{"formula": "diamond cubic elemental silicon", "sg": "Fd-3m", "case": "substitutional platinum complexed with substitutional arsenic, charge -1, spin 1, about C3v symmetry, nucleus: Si with 3 Si at 2.34 to 2.36 Å and 1 As at 2.37 Å, 3.88 Å from the atom with the most spin, mean of 3 alike", "xc": "HSE06", "remark": "the ground state is unsure; sensitive to the k-mesh", "net unpaired spin inside the atomic Voronoi polyhedron [electrons]": 0.022, "site-projected net spin of s character (PAW sphere) [electrons]": 0.002, "local p-channel spin population (PAW-sphere projection) [electrons]": 0.007, "d-orbital spin population in the atom's PAW sphere [electrons]": 0.001}